one-shot HSE06 on r2SCAN+rVV10 orbitals and geometries run on unsupported (001) nanosheet comprising 2 cationic layers of m-Hf₀.₅Zr₀.₅O₂ (P21/c), plane-by-plane Hf/Zr ordering, uncovered surfaces (remark: not checked against measurements) finished: polymorph energy of the bulk from which the slab was cut, measured from the monoclinic (P21/c) bulk = 0.1 meV per cation
r2SCAN on r2SCAN+rVV10 geometries run on T-phase (P42/nmc) HfO₂ (110) film with 2 layers of metal ions and vacuum on both sides, Miller indices refer to a 3.6 × 3.6 × 5.2 Å cell, 2 O per 26 Å² cell on each surface replaced by 2 F each (remark: not checked against measurements) finished: polymorph energy of the bulk from which the slab was cut, measured from the monoclinic (P21/c) bulk = 147.5 meV per cation
LDA on r2SCAN+rVV10 geometries run on isolated slab with 8 metal-atom layers built from bulk ferroelectric Pca21 ZrO₂ in the (011) orientation, c as the polar axis, uptake of 2 H₂O per surface in a 38 Å² cell (remark: not checked against measurements) finished: polymorph energy of the bulk from which the slab was cut, measured from the monoclinic (P21/c) bulk = 40.1 meV per cation